Computed values

At the PBEsol on HSE06 geometries level, B on Al's site next to Zr on Al's site in wurtzite AlN in P63mc (charge -1, spin 1, about Cs symmetry, nucleus: Al with 4 N at 1.87 to 1.90 Å, 5.39 Å from the atom with the most spin, mean of 2 alike) (remark: sensitive to the k-mesh) shows an e²qQ/h of ²⁷Al of 1.98 MHz and a spin density integrated over the atom's Voronoi cell of 0.010 electrons.